[r2SCAN+D3(BJ)] In7GaSe8 (Cm), sheet, 1 layer: electron effective mass m* = 0.20 m_e
[PBEsol] La3Y5O12 (Pm): electron effective mass m* = 0.69 m_e
[r2SCAN+D3(BJ)] Ba4Cd4P4Br3Cl (R3m): electron effective mass m* = 0.20 m_e
[LDA] AlCrSe₃ (#11): electron effective mass m* = 1.07 m_e
[rVV10] ZrSi3S8 (P-3m1) (remark: doubtful: the gap is so narrow that the bands may be inverted): electron effective mass m* = 0.37 m_e
[r²SCAN] BiNaK₂ (#194): electron effective mass m* = 0.09 m_e
[r²SCAN] TiCsTe₂ (#15) (remark: doubtful): electron effective mass m* = 1.77 m_e
[r2SCAN+D4+SOC] Cd₂MgS₂Te (#156): electron effective mass m* = 0.16 m_e
[LDA] CrPS₃Te (#12): electron effective mass m* = 0.76 m_e
[HISS+SOC] Ga₃InP₃Sb (#156) (remark: doubtful: the gap is so narrow that the bands may be inverted): electron effective mass m* = 0.19 m_e
[SCAN+rVV10] Ga₄Ca₅SrP₈ (#5): electron effective mass m* = 0.40 m_e
[EV93] SbSeCl (#11): electron effective mass m* = 0.37 m_e
[r2SCAN+D3(BJ)] Bi₄Se₃SCl₄ (#6): electron effective mass m* = 0.39 m_e
[HSE06] Na3Ba2CaSb2Bi (Amm2): electron effective mass m* = 0.13 m_e
[r²SCAN] ZrLa₂SrO₆ (#146): electron effective mass m* = 0.70 m_e
[rev-vdW-DF2] ZrCl4 (P2/c) (remark: doubtful): electron effective mass m* = 2.98 m_e
[rMS-RPBEl] double perovskite PtZnLa₂O₆ (remark: doubtful): electron effective mass m* = 1.13 m_e
[PBEsol] Hg₃CdGe₂Te₈ (#5): electron effective mass m* = 0.07 m_e
[MVS] AlVNb2O8 (Cm) (remark: doubtful: the gap is so narrow that the bands may be inverted): electron effective mass m* = 3.15 m_e
[vdW-DF2] InTe (#166), nanosheet, 2L: electron effective mass m* = 0.11 m_e
[HSE06] Rb4ZnCdPbSn (Cm): electron effective mass m* = 0.48 m_e
[r2SCAN+D3(BJ)-ATM] HfGeO₄ (#125): electron effective mass m* = 1.06 m_e
[PBEsol] Zn₄CdSe₄Te (#5): electron effective mass m* = 0.08 m_e
[r²SCAN] PtMn₃S₈ (#166), nanosheet, 2L: electron effective mass m* = 0.54 m_e